Simulation summary

We ran r2SCAN with HSE06 band edges on an arsenic-for-oxygen substitution (As_O) in bixbyite In2O3 (under the most favourable growth conditions for the dopant, Δμ_As = 0 eV and Δμ_O = -2.57 eV relative to the elemental phases) (remark: an unsure finite-size correction; not checked against measurements) and found that its formation energy with Fermi level at valence band top (charge +5) is -5.93 eV, its formation energy with Fermi level at valence band top (charge +4) is -4.52 eV and its formation energy with Fermi level at valence band top (charge +3) is -3.01 eV.

We ran r2SCAN with HSE06 band edges + a hydrogenic model with r2SCAN's band mass on an arsenic-for-tin substitution (As_Sn) in rutile SnO2 (P42/mnm, no. 136) (under the most favourable growth conditions for the dopant, Δμ_As = -1.23 eV and Δμ_Sn = -3.03 eV relative to the elemental phases) (remark: not checked against measurements) and found that its formation energy with Fermi level at valence band top (charge 0) is 1.12 eV.

When As on Al's site in YAl3N4 (Cm) (an ordered alloy, on the 2a site with 4 N neighbours at a mean 1.96 Å, in the growth that favours it most, with chemical potentials relative to the elements of -0.75 eV for As and -2.23 eV for Al) is calculated with r2SCAN with HSE06 band edges (remark: the host itself is unstable; the chemical potentials are unsure; not checked against measurements), the formation energy with Fermi level at valence band top (charge +2) is -1.01 eV, the formation energy with Fermi level at valence band top (charge +1) is 1.14 eV, the formation energy with Fermi level at valence band top (charge 0) is 2.75 eV, the formation energy with Fermi level at valence band top (charge -1) is 5.98 eV, the formation energy with Fermi level at valence band top (charge -2) is 8.56 eV and the formation energy with Fermi level at valence band top (charge -3) is 12.10 eV.

When a substitutional Cu impurity at the B site in cubic boron phosphide (in the growth that favours it most, with chemical potentials relative to the elements of -0.08 eV for Cu and -0.75 eV for B) is calculated with r2SCAN with HSE06 band edges (remark: not checked against measurements), the formation energy with Fermi level at valence band top (charge +1) is 2.36 eV, the formation energy with Fermi level at valence band top (charge 0) is 2.80 eV and the formation energy with Fermi level at valence band top (charge -2) is 5.44 eV.

We ran r2SCAN+rVV10 with HSE06 band edges on a niobium-for-tin substitution (Nb_Sn) in romarchite (SnO) (under the most favourable growth conditions for the dopant, Δμ_Nb = -3.07 eV and Δμ_Sn = 0 eV relative to the elemental phases) (remark: an unsure finite-size correction; not checked against measurements) and found that its formation energy with Fermi level at valence band top (charge +2) is 2.72 eV, its formation energy with Fermi level at valence band top (charge +1) is 2.96 eV and its formation energy with Fermi level in mid gap is 2.99 eV.

We ran HSE06 on an iridium-for-gallium substitution (Ir_Ga) in zinc indium gallium oxide (ZnInGaO4) (R3m, no. 160) (chemical potentials referenced to the elemental phases) (remark: a hybrid suits this metal reservoir poorly; not checked against measurements) and found that its formation energy with Fermi level at valence band top (charge -1) is 8.63 eV.

When Fe on Al's site in zinc-blende AlP (F-43m) (in the growth that favours it most, with chemical potentials relative to the elements of -0.08 eV for Fe and -0.68 eV for Al) is calculated with r2SCAN with HSE06 band edges (remark: the defect may not keep this charge in a larger cell; not checked against measurements), the formation energy with Fermi level at valence band top (charge +2) is 1.63 eV.

When interstitial Ta in monoclinic HfO2 (P21/c) (in the growth that favours it most, with chemical potentials relative to the elements of 0 eV for Ta) is calculated with r2SCAN with HSE06 band edges (remark: a lower state may be missing; not checked against measurements), the formation energy with Fermi level at valence band top (charge +2) is -2.05 eV, the formation energy with Fermi level at valence band top (charge +1) is 1.95 eV, the formation energy with Fermi level at valence band top (charge 0) is 6.47 eV and the formation energy with Fermi level at valence band top (charge -1) is 11.38 eV.

We ran r2SCAN with HSE06 band edges + a polaron self-interaction correction on a chlorine-for-oxygen substitution (Cl_O) in B-Ta2O5 (2-fold Ta-coordinated 4e site, d_avg = 1.91 Å, growth conditions minimizing the formation energy, μ_Cl = -2.05 eV and μ_O = -4.21 eV with the elemental references set to zero) (remark: not converged with the cell's size; not checked against measurements) and found that its formation energy with Fermi level at valence band top (charge 0) is 1.78 eV.

We ran r2SCAN+rVV10 with HSE06 band edges on interstitial Fe in wurtzite CdS (P63mc) (in the growth that favours it most, with chemical potentials relative to the elements of 0 eV for Fe) (remark: a lower state may be missing; not checked against measurements) and found that its formation energy with Fermi level at valence band top (charge +2) is -0.91 eV, its formation energy with Fermi level at valence band top (charge +1) is 0.41 eV and its formation energy with Fermi level in mid gap is 1.32 eV.

We ran HSE06 on Li on C's site in 4H-SiC (P63mc) (on the 2a site with 4 Si neighbours at a mean 1.89 Å, with the pure elements as reservoirs) (remark: not checked against measurements) and found that its formation energy with Fermi level at valence band top (charge -1) is 8.68 eV.

We ran r2SCAN with HSE06 band edges on a tantalum-for-magnesium substitution (Ta_Mg) in rutile MgF2 (P42/mnm, no. 136) (under the most favourable growth conditions for the dopant, Δμ_Ta = 0 eV and Δμ_Mg = -3.07 eV relative to the elemental phases) (remark: an unsure finite-size correction; not checked against measurements) and found that its formation energy with Fermi level at valence band top (charge +3) is -11.49 eV, its formation energy with Fermi level at valence band top (charge +2) is -8.54 eV and its formation energy with Fermi level in mid gap is 0.92 eV.

We ran r2SCAN with HSE06 band edges on tantalum at an interstitial site (Ta_i) in gallium aluminum nitride (GaAl7N8) (Cm, no. 8) (ordered phase of the alloy, optimal growth conditions for incorporation, Ta chemical potential -1.4 eV relative to its elemental reference) (remark: a lower state may be missing; an unsure finite-size correction; not checked against measurements) and found that its formation energy with Fermi level at valence band top (charge +5) is -0.15 eV, its formation energy with Fermi level at valence band top (charge +3) is 2.76 eV and its formation energy with Fermi level in mid gap is 10.61 eV.

When a titanium-for-magnesium substitution (Ti_Mg) in magnesium zinc selenide (MgZn7Se8) (F-43m, no. 216) (ordered phase of the alloy, optimal growth conditions for incorporation, chemical potentials of -0.95 eV (Ti) and -1.26 eV (Mg) relative to their elemental references) is calculated with r2SCAN with HSE06 band edges (remark: not checked against measurements), the formation energy with Fermi level at valence band top (charge +2) is -1.45 eV, the formation energy with Fermi level at valence band top (charge +1) is -0.65 eV, the formation energy with Fermi level at valence band top (charge 0) is 0.99 eV and the formation energy with Fermi level in mid gap is 0.59 eV.

When interstitial O in alpha-AlF3 (R-3c) (in the growth that favours it most, with chemical potentials relative to the elements of -1.1 eV for O) is calculated with r2SCAN with HSE06 band edges (remark: a lower state may be missing; the guest may have taken a host atom's site; not checked against measurements), the formation energy with Fermi level at valence band top (charge -2) is 17.02 eV.

We ran r2SCAN+rVV10 with HSE06 band edges on chlorine at an interstitial site (Cl_i) in trigonal Te (under the most favourable growth conditions for the dopant, Δμ_Cl = -1.2 eV relative to the elemental phase) (remark: an unsure finite-size correction; a lower state may be missing; not converged with the cell's size; not checked against measurements) and found that its formation energy with Fermi level at valence band top (charge +1) is 1.39 eV, its formation energy with Fermi level at valence band top (charge -1) is 2.44 eV and its formation energy with Fermi level in mid gap is 1.69 eV.